PBEsol+DMFT predicts that niobium replacing hafnium (Nb_Hf) in barium hafnium sulfide (space group Cmmm) (1 of 6 replaced) has a largest lasting moment of a d shell in the paramagnet of 0.709 μB and a largest instantaneous moment of a d shell of 1.702 μB.

PBEsol+DMFT gives a (001) film of CrP4 (about 11 Å thick, with As for the outermost P) a largest lasting moment of a d shell in the paramagnet of 1.978 μB and a largest instantaneous moment of a d shell of 2.587 μB.

PBEsol+DMFT predicts that Rh2CoAl3 (space group P4/mmm) has a largest lasting moment of a d shell in the paramagnet of 0.256 μB and a largest instantaneous moment of a d shell of 1.354 μB.

PBEsol+DMFT predicts that the (100) surface of Cu₂FeInSe₄ (space group I-42m) (film thickness 8.5 Å) has a largest lasting moment of a d shell in the paramagnet of 3.060 μB and a largest instantaneous moment of a d shell of 3.194 μB.

PBEsol+DMFT predicts that La4Ni3O8 (space group Fmmm) has a largest lasting moment of a d shell in the paramagnet of 0.490 μB and a largest instantaneous moment of a d shell of 1.055 μB.

PBEsol+DMFT gives a neutral iron monovacancy (V_Fe) in Al₂FeMn (space group P4/mmm) (cell size N_atoms = 32) a largest lasting moment of a d shell in the paramagnet of 2.834 μB and a largest instantaneous moment of a d shell of 3.128 μB.

PBEsol+DMFT predicts that Ni2AuCu (space group I-4m2) has a largest lasting moment of a d shell in the paramagnet of 0.354 μB and a largest instantaneous moment of a d shell of 1.013 μB.

PBEsol+DMFT predicts that the (11-20) surface of Co₂P₂Zr (space group P-3m1) (film thickness 3.6 Å) has a largest lasting moment of a d shell in the paramagnet of 0.593 μB, a largest instantaneous moment of a d shell of 1.479 μB and a mass enhancement of the quasiparticles of 1.851.